First-principles data

## TiCs2Br3I3 (R3m)
WC results
calculated bandgap energy: 0.91 eV

## Ruddlesden–Popper Ti2Sr3O7, -1.6% uniaxial strain along [110]
PBE results
directionally averaged hole effective mass (harmonic mean): 1.428 m₀
strain energy per atom: 2.499 meV/atom
σ (uniaxial, tension positive): -3.628 GPa

## SnSiC2 (Pmm2)
rSCAN results
N(E) within ~0.2 eV of EF: 0.312 states/eV per atom
avg. Fermi velocity vF: 6.663 10⁵ m/s

## HfTiO4 (hafnium titanate) (P2_1/m), at 1.5 GPa
GLLB-SC results
remark: doubtful
directionally averaged hole effective mass (harmonic mean): 1.646 m₀

## Ga2S2Te (I4/mmm)
r2SCAN results
mass per unit volume: 5.566 g/cc
mean nearest-neighbor separation: 2.680 angstrom
cell length a: 4.608 angstrom
lattice parameter c: 9.307 angstrom
avg. NN distance at the Ga site (5 neighbors): 2.536 angstrom

## Pt3SSe5 (P3m1), +2% biaxial strain in the (0001) plane
LDA results
N(E) within ~0.2 eV of EF: 0.231 states/eV per atom
strain energy per atom: 7.740 meV/atom
⟨σ∥⟩ (tension positive): 3.321 GPa

## Al7RhTi4 (Pmmm)
PBE results
mass per unit volume: 4.263 g/cc
mean nearest-neighbor separation: 2.756 angstrom
cell length a: 3.899 angstrom
lattice parameter b: 3.988 angstrom
lattice parameter c: 12.11 angstrom
avg. NN distance at the Rh site (12 neighbors): 2.776 angstrom

## BiYTe3 (R3m), -0.8% biaxial strain in the (0001) plane
PBE+D3(BJ) results
V/N: 32.8 Å^3/atom